| Compound | Symmetry | Method | 900 K intrinsic carrier concentration [cm⁻³] |
|---|---|---|---|
| SnCuYSe$_2$S | Cmcm, No. 63 | r2SCAN + spin-orbit coupling | 4e+16 |